Compound & Space group & System & Functional & Result \\
\hline
B$_4$NP$_3$ & No. 156 & - & DFT (PBEsol) & direction-averaged hole mass m$_h$ (harmonic mean) 0.349 mₑ; Voigt–Reuss–Hill shear modulus 140.3 GPa; E$_{Hill}$ 337.7 GPa; c$_{11}$ 369.4 GPa; c$_{12}$ 125.7 GPa \\
Bi$_2$HgInSb$_2$ & No. 6 & - & r2SCAN+SOC & electronic density of states near the Fermi level (within about 0.2 eV) 0.515 states/eV per atom \\
B$_2$InN$_6$Sc$_2$Y & No. 8 & - & DFT (PBEsol) & volume 11.2 Å³/atom \\
AgTlSSe & I212121 & - & CAM-B3LYP & calculated bandgap energy 2.44 eV \\
TeZr$_3$ & No. 223 & - & PET-OMAD-S (machine-learned potential) & ΔE$_f$ -0.48 eV/atom \\
Ga$_2$Sb & No. 194 & uniaxial strain ε = +2.4% along [0001] & hybrid DFT (HSE06) & lowest zone-center optical phonon frequency (negative if imaginary) -37.98 1/cm \\
magnesium thiogallate & No. 63 & - & hybrid DFT (HSE06) & calculated direct band gap 1.278 eV; direction-averaged hole mass m$_h$ (harmonic mean) 0.567 mₑ \\
Cu$_3$KLi$_2$P$_2$ & No. 166 & - & DFT (r2SCAN) & direction-averaged hole mass m$_h$ (harmonic mean) 0.163 mₑ \\
barium orthogermanate & No. 139 & uniaxial strain ε = +1% along [001] & DFT (PBEsol) & volume 14.7 Å³/atom \\
Ag$_2$Ba$_2$F$_2$SeTe & No. 99 & - & DFT (PBEsol) & volume 22.7 Å³/atom \\
MoCu & P21/m & - & DFT (LDA) & electronic density of states near the Fermi level (within about 0.2 eV) 0.536 states/eV per atom; Fermi-surface average of v$_F$ 4.594 10⁵ m/s \\
Bi$_2$Ge$_2$S$_5$ & No. 160 & - & r2SCAN+rVV10 & lowest zone-center optical phonon frequency (negative if imaginary) 30.47 1/cm \\